1. potassium sodium lithium sulfide K$_{2}$NaLiS$_{2}$ (P$\bar{4}$m2): r2SCAN meta-GGA average electron effective mass 0.34 mₑ
2. AlB$_{3}$N$_{4}$ (P$\bar{4}$3m), at 8 GPa: DD-RSH-CAM calculated bandgap energy 5.85 eV
3. Hf-Ir-Au compound Hf$_{4}$IrAu (P4/mmm): HSE06 hybrid DFT density of states N(E) averaged over approximately E$_{F}$ ± 0.2 eV 0.338 states/eV per atom
4. PdAuZn (Cm): DFT (PBEsol) Debye temperature (elastic) 258.1 K
5. C$_{2}$N$_{3}$V$_{2}$W$_{3}$ (P$\bar{6}$m2): OFR2 density of states N(E) averaged over approximately E$_{F}$ ± 0.2 eV 0.253 states/eV per atom
6. TiNH (F-43m): GLLB-SC calculated bandgap energy 1.41 eV
7. CaO$_{6}$PbSrZr (R3), -1.6% uniaxial strain along [1-100]: r2SCAN+rVV10 E(ε) − E(0) 2.090 meV atom⁻¹, uniaxial stress σ (positive in tension) -2.990 GPa
8. AsBi$_{3}$Nb$_{2}$Ta$_{2}$ (Pmm2): PET-OMat-S (machine-learned potential) bulk elastic modulus 121 GPa